B2AsSb (P-4m2), under biaxial strain of +1% in the (001) plane by MACE-MPA-0+D3(BJ) (machine-learned potential) → E_strained − E_unstrained 1.664 meV atom⁻¹, average in-plane stress (tensile positive) 1.663 GPa
HfSnO4 (Cmmm), +0.8% biaxial strain in the (010) plane by HSE06@PBE → calculated VBM–CBM gap 4.02 eV
TiSnTe4 (P3m1) by DFT (r2SCAN) → DOS near EF (about ±0.2 eV) 0.478 states/eV per atom
PbZnSSe (R3m), using the CdZnSSe cell parameters by vdW-DF-cx → directionally averaged hole effective mass (harmonic mean) 0.466 m₀